Simulation summary

With DFT-LDA, we obtain for B2 ruthenium monosilicide a volume of 12 Å³/atom.
With DFT-LDA, we obtain for Al₂Ni₃Ti₃ (space group Pm) a density of states within about 0.2 eV of the Fermi level of 0.879 states/eV per atom.
With DFT-LDA, we obtain for germanium-I a density of states within about 0.2 eV of the Fermi level of 0.019 states/eV per atom.
Calculations on TiNb₃N₄ (space group P-6m2) with r2SCAN meta-GGA yield a computed band gap of 0.0 eV.
With DFT (PBEsol), we obtain for ordered Mg₀.₂₅Cd₀.₂₅Zn₀.₅S (space group P3m1) (biaxially strained by +1% in the (0001) plane) a volume of 22 Å³/atom.
With mBJ, we obtain for MgScGaO4 (space group R3m) (+1.5% biaxial strain in the (0001) plane) an electron effective mass of 0.56 m_e.
With GFN1-xTB (tight binding), we obtain for GaAl2PAs2 (space group P3m1) (-3.6% biaxial strain in the (0001) plane, other dimensions held) an energy relative to the unstrained cell of 32.01 meV/atom and a mean in-plane stress, positive in tension of -7.072 GPa.
Calculations on SnGe₂Te₃ (space group P-3m1) (biaxially strained by -2% in the (0001) plane) with DFT (PBEsol) yield an energy relative to the unstrained cell of 5.720 meV/atom and a mean in-plane stress, positive in tension of -1.594 GPa.
Calculations on W2MoSi6 (space group C222) (-2.4% biaxial strain in the (100) plane) with r2SCAN meta-GGA yield a computed band gap of 0.0 eV.
With r2SCAN meta-GGA, we obtain for Co₂RbCs₂F₉ (space group P6₃/mmc) a magnetic moment of 0.6 μB/atom.
With DFT (PBE), we obtain for SnGeSi (space group Pmm2) (uniaxially strained by -0.75% along [001]) a computed band gap of 0.0 eV.
With DFT-LDA, we obtain for NiCoRuSi₆ (space group P3m1) (uniaxially strained by -2.25% along [0001]) a computed band gap of 0.0 eV.